Computed values

r2SCAN predicts that an O atom (bonded to 1 In, 1 Ga and 2 Zn; 3.23 Å from the defect) at interstitial H (charge -1; as H on metal; nearest metals Zn at 1.6 Å, In at 2.2 Å, Zn at 2.6 Å, Ga at 2.7 Å and Ga at 3.1 Å) in non-crystalline In–Ga–Zn oxide with [In]:[Ga]:[Zn] = 1:3:6 (remark: not checked against measurements; a learned potential made the glass; usually not the lowest form at this charge; includes a lasting rearrangement of the glass; without the cell's charged background, about 0.2 eV higher per unit of positive charge; with the core hole its sign may differ) has an O 1s BE shift (initial state only) vs. mean O BE of the defect-free film of -0.29 eV and an O 1s binding energy shift in the initial-state approximation, relative to the same atom without the defect of -0.19 eV. HSE06 gives polar orthorhombic (Pca21) ZrO2 with N on 1.56% of the anion sites and Cl on 1.56% of the anion sites (stress-free, Zr32O62NCl cell, single domain, axis 1 the long one and 3 along the polarization as counted from fluorite) (remark: not checked against measurements) an elastic tensor component C44 of 86 GPa, an elastic tensor component C55 of 78 GPa and an elastic tensor component C66 of 117 GPa. r2SCAN+rVV10 predicts that the C2H2/monoclinic HfO2(-111) adsorption system, bare surface (non-dissociative adsorption, θ = 0.76 nm⁻²) (remark: some Bader basins are ill defined) has a Bader charge on the adsorbate (net, positive for electron loss) of -0.05 e. B2GP-PLYP-D3(BJ)//ωB97X-D3(BJ) predicts that gaseous VO(OEt)3 (name: triethoxooxovanadium) (remark: not checked against measurements; spin-contaminated) has a first vertical ionization energy of 9.95 eV. r2SCAN+rVV10 gives the band of the bend of OH bonded to Hf and Si (mixed with the Si-O stretch of OH bonded to Si; bend of OH bonded to Si; 2 modes per cell) at the reacting site before the step Hf-O-H* + Ti(OMe)4 → Hf-O-Ti(OMe)3* + MeOH (earlier: HfCl4 binds at O-H and loses Cl as HCl, then H2O replaces the grafted group's Cl with OH, releasing HCl (three times)) on α-cristobalite SiO2(101) with 4.9 single silanols per nm² (1.6 nm² cell) (remark: such values missed their lab check in r2SCAN+rVV10) a mean harmonic wavenumber weighted by IR intensity of 1005 cm⁻¹. rev-vdW-DF2 gives Sb/W2N(001) (single adatom, clean surface, tetragonal β-Mo2N structure type) (remark: the surface is metastable, as it has a lower form) a d_min(adatom–W) at the lowest-energy adsorption site of 2.84 Å, a height above the topmost atom of the clean surface at the most stable adsorption site of 1.72 Å, a net Bader charge at the lowest-energy adsorption site of -0.34 e and an absolute value of the Hirshfeld-projected spin moment on the adatom, most stable site of 0.00 μB. r2SCAN+rVV10//rev-vdW-DF2 predicts that the reaction CNC(CH3)NC* + O* → CNC(CH2)NC* + OH* on Ni(111) (remark: not checked against measurements) has a reaction energy at infinite separation of the adsorbed species of 0.67 eV. PBEsol (partly with r2SCAN force constants) + T-matrix and Boltzmann transport predicts that phosphorus at the oxygen position in corundum-type Ga2O3 (charge state +5, off-site P (interstitial–vacancy-like), free-carrier scattering neglected, defect concentration 1×10²⁰ cm⁻³, directionally averaged) (remark: the same calculation in r2SCAN missed its lab check on dopants that give free carriers; the defect's scattering is probably a little low) has a decrease in the lattice contribution to the thermal conductivity at room temperature of 39 % and a 300 K thermal resistivity rise due to defects of 41 m K/kW. r2SCAN+rVV10 gives AlN in the flat-layer P6_3/mmc-type hexagonal structure (planarity imposed), with Mg on 8.33% and Ti on 8.33% of cation sites (Al40Mg4Ti4N48 SQS supercell, one configuration, coherent with wurtzite (0001) at +1% biaxial strain) a cell volume normalised by the number of cation sites of 19.05 Å^3, a ratio of lattice constants c/a of 1.370 and a mean in-plane stress (tensile positive) of -24.3 GPa. r2SCAN+rVV10 predicts that the Nb(110) surface carrying 13.0 adsorbed bromine atoms per nm², with no termination before adsorption (0.92 nm² slab cell) (remark: a rebuilt layer, which a real surface needn't reach) has a mean Bader charge of added Br bonded to 3 Nb of -0.58 e and a r(Br-Nb), average bond length for added Br atoms bonded to 3 Nb of 2.688 Å. harmonic transition-state theory on RPBE//rev-vdW-DF2 gives scission of surface-bound Mo(C6H6)2 into surface-bound Mo(C6H6) and C6H6 on Mo(111) (remark: the path may rise further; only an estimate, as no saddle converged) a base-10 logarithm of the per-site reverse rate constant in s⁻¹ at 300 °C and unit coverages of -32.2 and a log10 of the reactive uptake coefficient per gas-surface collision at T = 300 °C of -18.9. r2SCAN+rVV10 gives one adsorbed Cr atom on an Au(111) substrate (remark: this method missed its lab check on metal adatoms) an adsorption energy referenced to the isolated gas-phase atom (negative if bound) of -2.482 eV. r2SCAN+rVV10 gives wurtzite ZnS with Ca on 41.7% of the cation sites (stress-free, one quasi-random Zn28Ca20S48 cell) an average Bader charge of Zn of 0.96 e, an average Bader charge of Ca of 1.51 e and an average Bader charge of S of -1.19 e. HSE06 predicts that Mg on Si's site next to vanadium (V, which isn't a vacancy) on Si's site in 4H-SiC (P63mc) (in its lowest form at each charge) (remark: its two charges lie on unlike sites or axes; not checked against measurements) has a (0/-) acceptor level above the valence band of 0.79 eV, a pressure coefficient of the (0/-1) transition level relative to the valence band maximum of 1 meV/GPa and a pressure coefficient of the depth of the (0/-1) charge transition level below the conduction band edge of 1 meV/GPa. PBEsol ΔSCF on r2SCAN+rVV10 geometries predicts that an N atom (in C12H31MoN4; bonded to H, 2 C and Mo; donating an H bond to O) of reacted Mo(NtBu)2(NMe2)2 (turned into C12H31MoN4 (with H from the slab, on O)) on OH/H-terminated Si(100)-(2×1) (one of each per dimer, all OH on the same side of the dimer row) (adsorbed at an areal density of 0.42/nm²) (remark: not checked against measurements; the surface is metastable, as it has a lower form; other products may be lower) has a ΔE_B(N 1s) vs. N bonded to 2 C and Mo in gas-phase Mo(NtBu)2(NMe2)2 of 1.21 eV. r2SCAN molecular dynamics gives one impact of a neutral 25 eV Ar atom on bare m-ZrO2(-111) surface (0° incidence, aim 0.1 Å from the highest Zr atom, line of flight 1.71 Å from O at 0 Å and 0.10 Å from Zr at −0.9 Å relative to the top, T_slab = 0 K, at F_max on the projectile) (remark: one trajectory, not a mean) a total force on the impinging particle of 60.8 eV/Å, an internuclear distance between the projectile and the closest Zr atom of 1.60 Å, a depth z of the projectile (z = 0 at the topmost host atom, z > 0 below) of -0.62 Å and a kinetic energy (KE) of the impinging particle of 2.22 eV.